Calculated properties

Crystal & System & Method & Remark & Reaction energy from the separated reactants to the adsorbed products, with the surface annealed [eV] \\
\hline
bare Cu(111) & reaction MoCp2H2 → MoH2(C5H5)* + C5H5* (MoCp2H2 = bis(cyclopentadienyl)dihydridomolybdenum), 0.88 nm² cell & optB88-vdW//r2SCAN+rVV10 & not checked against measurements & -0.73 \\